Computed values

According to hybrid DFT (HSE06), V substituting for Pt (4-fold site) in Pt2Si in P31m (1 in 18) has a D(E) averaged from about 0.4 eV below to about 0.4 eV above E_F of 0.158 states/eV per atom, a spin polarization near E_F of 8.73 %, a net spin magnetisation per cell of 3.036 Bohr magnetons and a largest single-site spin moment (m_max) of 2.221 Bohr magnetons. At the MACE-MPA-0 (machine-learned potential) level, O_i^× in CuK4RbSb2 in R-3m (32-atom simulation cell, with respect to the elemental phases) shows a formation enthalpy of -2.65 eV. According to hybrid DFT (HSE06), LaYSbO2 in I4mm (remark: doubtful: it includes the strain energy of another functional's geometry) has an E_f of -2.84 eV/atom. At the DFT-PBEsol level, Sb substituting for P in Cu3PSe4 in I-42m (1 in 5) shows a substitution energy of 0.01 eV.